First-principles data

Crystal, Space group, Functional, Result, measured
lithium iodate, "P6₃, No. 173", MACE-MPA-0 (machine-learned potential), formation energy -1.17 eV per atom, formation enthalpy -120.31 kcal/mol (298 K)
ordered In₀.₅Ga₀.₂₅Al₀.₂₅As, "Pm, No. 6", optB88-vdW, volume 26.8 Å³ per atom, -